Simulation summary

Compound & Space group & System & Theory & Remark & net magnetization [μB per atom] \\
\hline
CrGaMn$_{2}$ (110) surface & #123 & 8.0 Å film & vdW-DF2 & doubtful & 1.64 \\
IrCo2 & P-6m2 & (11-20) surface, 3.9 Å film & GGA-PBEsol & not the ground state & 1.27 \\
Co$_{4}$InO$_{8}$ & #216 & - & HSE06 hybrid DFT & - & 0.08 \\
Fe$_{2}$RhTi (110) surface & #216 & 8.3 Å film & SCAN+rVV10 & doubtful & 1.21 \\
PuOBr & P4/nmm & - & PBEsol+SOC & - & 1.56 \\
FeIr2 & C2/m & - & GGA-PBEsol & not the ground state & 0.65 \\
MnGeTe3 & R-3 & - & DFT-LDA & - & 0.70 \\
Mg$_{4}$NiSc$_{5}$ (101) surface & #123 & 12.6 Å film & GGA-PBEsol & doubtful & 0.08 \\